Q: What does HSE06 ΔSCF give for an O atom (bonded to 3 Hf at 2.08 to 2.16 Å; 4.3 Å into the amorphous HfO2 from the SiO2/HfO2 interface nearest the channel's upper face) in a stack of HfO2/SiO2 on s-Si0.75Ge0.25(001) (pseudomorphic to Si) (remark: atoms' shifts narrowly missed their lab check; one small model of the interface; the alloy is an ordered stand-in; includes this model's interface dipole)?
A: The ΔBE(O 1s) vs. the interior mean of the a-SiO2 on the channel's top surface is -1.64 eV.

Q: What does DFT-LDA give for Ge-doped monoclinic Hf0.5Zr0.5O2 (P21/c) with 6.25% of cation sites substituted (ε_xx = ε_yy = -2% referred to the polar phase's (111) plane, this phase's own lowest-energy orientation, one SQS realization, Hf15Zr15Ge2O64) (remark: not checked against measurements; the monoclinic phase is strongly distorted)?
A: The direction-averaged clamped-strain static permittivity is 21.0, the ε_r,⊥ (static, clamped), long axis ~55° and twofold axis ~55° to the film's normal, normal within its acute angle is 20.6, the average high-frequency dielectric constant ε_∞ is 5.11, the smallest principal component of the clamped static dielectric tensor is 16.1, the intermediate principal value of the clamped static dielectric tensor is 21.0 and the largest principal low-frequency dielectric constant, clamped (fixed strain) is 26.0.

Q: What does HSE give for interstitial W in monoclinic HfO2 in P21/c (charge +1, spin 1/2, about C1 symmetry, nucleus: W with 6 O at 2.09 to 2.21 Å and 4 Hf at 2.59 to 2.84 Å, part of the defect and with the most spin)?
A: The atomic spin population (Voronoi partitioning) is 0.694 electrons, the s-orbital spin population in the atom's PAW sphere is 0.128 electrons, the p contribution to the site's PAW-sphere spin magnetisation is 0.002 electrons, the d contribution to the site's PAW-sphere spin magnetisation is 0.599 electrons and the f-electron spin density integrated over the atomic PAW sphere is 0.001 electrons.

Q: What does rev-vdW-DF2 give for the bond scission of adsorbed CNH that gives CN* and H* on cobalt (0001)?
A: The N-H separation at the saddle point for the dissociating bond is 1.36 angstrom, the TS imaginary mode frequency with a frozen slab (absolute value) is 1157 cm^-1, the Bader charge on the adsorbate in the transition state (net) is -0.69 e and the ZPE correction to the forward barrier is -0.14 eV.

Task: estimate the r²SCAN result for F interstitial in amorphous In-Ga-O (In:Ga = 3:1) (charge state -1, fluoride ion, F–In bond lengths 2.20 and 2.25 Å) (remark: a learned potential made the glass).
Answer: highest harmonic wavenumber of the defect with the host atoms frozen 339 cm^-1 and net Bader charge of that fluorine atom -0.80 e

Q: What does B3LYP-D4/C-PCM give for the first intermediate in the aqueous cleavage of the Ga-P bond of Ga(OH)2(H2O)-PH2 (a cluster model of GaP) by HF (2 further explicit waters, etchant at 1 mol/L, a path on which the metal first binds the new group; at this point: with the bond whole and a new group other than water on the metal)?
A: The gallium–phosphorus separation along the bond to the leaving group is 2.325 angstrom, the Ga–F bond distance (new bond) is 1.858 angstrom and the ∠(new ligand–central atom–leaving group) is 114 deg.

Task: estimate the GGA-PBEsol result for the point defect O_i in PdAl in P2_13, no. 198 (remark: not checked against measurements).
Answer: defect formation energy relative to the lowest-energy O site at the Pd-rich limit where a native defect becomes spontaneous 0.00 eV, defect formation energy relative to the lowest-energy O site at the Al-rich limit where a native defect becomes spontaneous 0.90 eV and E_f − E_f,min for O sites at mid-range chemical potentials 0.10 eV

Q: What does r²SCAN+rVV10 on rescaled PBEsol geometries give for the (1 1 -2 14) surface of ruthenium in P6_3/mmc, no. 194 (miscut from (0001), without reconstruction) (remark: not checked against measurements)?
A: The surface energy γ is 3.5 J m-2.